DFT results

Formula & Symmetry & System & Functional & Result \\
\hline
Cu2 Te4 Ti1 Tl2 & C222 & - & DD-r2SCANH with spin-orbit coupling & theoretical bandgap 0.96 eV \\
CaCoB4 & Cmmm & - & PBEsol & cell volume per atom 9.1 A^3/atom \\
Au3 I1 Te1 & P21/m & - & r2SCAN+rVV10 & electron DOS mass 0.20 mₑ; effective electron mass mn* in the direction of lowest mass 0.05 mₑ; m*e along the heaviest axis 7.30 mₑ; energy separation to the next conduction band at the CBM 0.91 eV; hole density-of-states effective mass 0.56 mₑ; smallest principal effective mass of holes 0.11 mₑ \\
TiSe3 & Cmcm & temperature: 600, doping: 21 & r2SCAN & conductivity mass for n-type doping of 10²¹ cm⁻³ at 600 K 0.57 mₑ; Nv*K* at 600 K for an electron density of 10²¹ cm⁻³ 9.5; peak thermoelectric power factor (PF) for electrons along the most favorable axis at 600 K with a constant relaxation time of 10 fs 230.0 μW/(cm K²); hole transport effective mass at 600 K and a carrier density of 10²¹ cm⁻³ 0.99 mₑ; Fermi surface complexity factor at a hole concentration of 10²¹ cm⁻³ and 600 K 1.7; best-axis power factor S²σ at optimal hole doping at 600 K for a relaxation time of 10 fs 49.4 μW/(cm K²) \\
F4 Pb1 & I41/amd & - & r2SCAN+rVV10 & net magnetic moment μ 0.00 μB per atom \\
Ba3 S1 Se3 Sn1 & R3m & - & r2SCAN & formation energy from the elements -1.92 eV per atom \\
Li2 Ni1 O3 & C2/m & - & HSE06 & theoretical lowest direct bandgap 3.19 eV \\
Al1 Ir1 Sr2 & P-6m2 & - & r2SCAN & cell volume per atom 34.3 A^3/atom \\
Bi2 C1 N2 O2 & Cmce & - & HSE06 & theoretical bandgap 2.64 eV \\
C1 O1 Sc2 & R-3m & - & HSE06, on the structure from r2SCAN & ion-clamped dielectric constant from the HSE06 hybrid functional 6.28 \\
Ag1 As1 Mo1 O6 & Pbca & - & r2SCAN & net magnetic moment μ 0.00 μB per atom \\
B1 K3 P2 & Immm & - & HSE06 & theoretical bandgap 2.29 eV \\